First-principles data

Si at the (10-12)[1-210] symmetric tilt grain boundary in hcp Ru, substituting for Ru, 2.92 solute atoms per nm² by DFT-r2SCAN => minimum Si-Ru distance 2.50 angstrom, Bader charge of the Si solute 0.52 e, normal expansion relative to the clean grain boundary -0.08 angstrom